First-principles data

Task: estimate the rev-vdW-DF2 result for CNH adsorbed on Si-terminated PtSi(011) (axes b < a < c).
Answer: shortest bond from adsorbate C to surface Si 1.82 Å, C-N bond length within the adsorbate 1.19 Å and N-H bond length within the adsorbate 1.02 Å

Task: estimate the rev-vdW-DF2 result for C2 on Si-terminated tetragonal MoSi2(112).
Answer: shortest bond from adsorbate C to surface Si 1.80 Å, shortest bond from adsorbate C to surface Mo 2.16 Å and C-C bond length within the adsorbate 1.38 Å

Task: estimate the rev-vdW-DF2 result for CHCHCHCCH adsorbed on Si-terminated CoSi2(111).
Answer: shortest bond from adsorbate C to surface Si 1.88 Å, shortest bond from adsorbate C to surface Co 2.07 Å, C-H bond length within the adsorbate 1.10 Å and longest C-C bond length within the adsorbate 1.45 Å

Task: estimate the rev-vdW-DF2 result for CHCHNH/NiSi(010) (Ni/Si-terminated, axis convention b < a < c).
Answer: shortest bond from adsorbate C to surface Si 1.85 Å, shortest bond from adsorbate C to surface Ni 2.27 Å, shortest bond from adsorbate N to surface Si 1.80 Å, longest C-H bond length within the adsorbate 1.10 Å, C-C bond length within the adsorbate 1.39 Å and C-N bond length within the adsorbate 1.35 Å